Ni3SeO5 (space group R3, no. 146) was studied in r2SCAN+rVV10 (remark: doubtful: so small a gap may close between the k-points), where its calculated band gap equals 0.04 eV.
Within PBE0, CsHBrI (space group Pm, no. 6) is found to have a calculated band gap of 5.58 eV.
Sr2SSe (space group R-3m, no. 166) was studied in MS0, where its calculated band gap equals 2.94 eV.
Within HISS, Cd3Zn2S4Te (space group R3m, no. 160) is found to have a calculated band gap of 1.55 eV.
WTaAl2 (space group Cmmm, no. 65) was studied in WC, where its calculated band gap equals 0.00 eV.
Within HSE06, Ti6HfNb2In3 (space group Cmmm) (+1.2% biaxial strain in the (001) plane) is found to have a calculated band gap of 0.00 eV.
Within HSE06, Mg4N2BrI (space group R-3m, no. 166) is found to have a calculated band gap of 1.33 eV.
Within MS1, Ga2AsSb (space group P3m1, no. 156) (uniaxial [11-20] strain of -1.2%) is found to have a calculated band gap of 0.00 eV. Measurements on unstrained GaAs0.5Sb0.5 (alloy, F-43m) find a band gap of 0.81 eV.
RbMgTlF4 (space group I4mm, no. 107) was studied in PBEsol, where its calculated band gap equals 4.12 eV.
Within HSE06, HfRhCo4 (space group F-43m, no. 216) is found to have a calculated band gap of 0.00 eV.
YAlN2 (space group P3m1) (-1.5% uniaxial strain along [1-100]) was studied in QSGW, where its calculated band gap equals 3.39 eV.
Within r2SCAN, V2Ni (space group Fmmm, no. 69) (+2% (010) biaxial strain, out-of-plane dimension fixed) is found to have a calculated band gap of 0.00 eV.